DFT results

ordered Cs0.5Rb0.5SbS2 (space group C2, no. 5), (100) surface, 15.8 Å slab / PET-OMat-S+D3(BJ) (machine-learned potential) / specific surface energy: 0.26 J m-2
WSi2C3 (space group Imm2, no. 44), (010) surface, 4.8 Å slab / HISS (remark: doubtful) / vacuum work function: 5.59 eV
PtSnTiSe6 (space group P312, no. 149) / DFT-HSE06 / theoretical minimum direct energy gap: 1.145 eV / directionally averaged hole effective mass (harmonic mean): 0.559 m_0
Ga2Pt4Ca3 (space group C2/m, no. 12), (010) surface, 6.4 Å slab / DFT-HSE06 (remark: doubtful: it includes the strain energy of another functional's geometry) / specific surface energy: 1.10 J m-2
Sc6P2As3Sb (space group P-1, no. 2) / vdW-DF2 / electronic density of states near the Fermi level (within about 0.4 eV): 0.161 states/eV per atom
Pt3Se4Te2, Bi substituting for Pt (next to 3 Se and 3 Te) in a sheet, 1 of 9 replaced / TM (remark: doubtful) / VBM depth below vacuum: 4.85 eV
ordered Mg0.75Zn0.25Ga (space group P-1, no. 2), neutral O at an interstitial site, 32-atom host supercell / HSE12s / electronic density of states near the Fermi level (within about 0.4 eV): 0.289 states/eV per atom
Al6Co5Fe (space group Cmmm, no. 65), (010) surface, 6.0 Å slab / HISS / theoretical energy gap: 0.00 eV
Cu2MnGaSe4 (space group I-42m), Zn substituting for Ga, 1 in 4 / DFT-PBEsol / a: 5.555 angstrom / c-axis length: 10.98 angstrom / ⟨dNN⟩ (dopant site, 4-fold coordination): 2.434 angstrom / volume change per atom: -0.540 %
PdZrGe (space group Pnma, no. 62) / DFT-r2SCAN / enthalpy of formation: -0.96 eV per atom
Ni2PdCo (space group P4/mmm, no. 123), (110) surface, 9.1 Å slab / rVV10 / theoretical energy gap: 0.00 eV
Zn4AgLa2Ge3 (space group C222, no. 21), Sn substituting for Ge (4-fold site), 1 of 9 replaced / MACE-MPA-0 (machine-learned potential) / substitutional energy: -0.04 eV